At the r2SCAN+rVV10 with HSE06 band edges level, Sr₃Sn₂O₇(100) (Cmcm) on Te(101̄0) (P3₁21) shows a valence offset (film less substrate) of -2.40 eV and a conduction offset (film less substrate) of 1.32 eV. At the r2SCAN+rVV10 with HSE06 band edges level, Ge(110) (Fd3̄m) on MoO₃(100) (Pnma) shows a valence offset (film less substrate) of 3.09 eV and a conduction offset (film less substrate) of 0.56 eV. At the r2SCAN+rVV10 level, the LaAlO₃(112̄0) (R3̄c) (distorted by relaxation)/CoSi₂(110) (Fm3̄m) interface (remark: an idealized interface; this method failed its lab check) shows an inverse interface capacitance with relaxed ions of -0.9 m²/F and an added equivalent oxide thickness with relaxed ions of -0.3 Å. At the r2SCAN+rVV10 level, the MgO(100) (Fm3̄m)/W(100) (Im3̄m) interface (remark: this method missed its lab check) shows an electronic permittivity of the film along the normal of 3.02. At the r2SCAN+rVV10 with HSE06 band edges level, SrSnO₃(001) (Pnma) with a Ta₂AlC(0001) (P6₃/mmc) overlayer (remark: this method failed a lab check: a barrier's change between two metals on one substrate) shows an electron barrier of 0.05 eV and a hole barrier of 3.52 eV. According to r2SCAN+rVV10 with HSE06 band edges, GeSe(001) (Pnma) with a ZrSiS(001) (P4/nmm) overlayer (remark: this method failed a lab check: a barrier's change between two metals on one substrate) has an electron barrier of 0.76 eV and a hole barrier of 0.57 eV. According to r2SCAN with hybrid band edges, a Si channel with a LaScO₃ dielectric (remark: a learned potential made the glass; this method failed its lab check) has an electron barrier of 1.762 eV and a hole barrier of 2.578 eV. Experiment gives the interface of Si with LaScO3 (amorphous) a conduction band offset of 2 eV (LaScO3's edge is the higher, film, internal photoemission and photoconductivity) and a valence band offset of 2.5 eV (Si's edge is the higher, film, internal photoemission and photoconductivity). According to r2SCAN+rVV10 with HSE06 band edges, GeSe(100) (Pnma) with a ZrGe(001) (Pnma) overlayer (remark: this method failed a lab check: a barrier's change between two metals on one substrate) has an electron barrier of 0.37 eV and a hole barrier of 0.97 eV.